Simulation summary

Within r²SCAN, Si diffusion along the Σ5(310)[001] symmetric tilt GB in bcc Mo (remark: this method missed its lab check) is found to have an E_seg relative to the most stable bulk Mo site (negative = bound) of -0.58 eV.